DFT results

Ziman's formula (on r²SCAN's electron-phonon coupling, with PBEsol's spin-orbit correction) run on Hf2 N4 Sc3 (#12), spin-orbit: if heavy finished: rise of the phonon-limited resistivity with temperature at 300 K in r2SCAN, with any correction for spin-orbit coupling = 0.462 % per K
r²SCAN run on Ni7 Pt1 Si8 (02-1) surface (#2), no spin finished: work function = 4.89 eV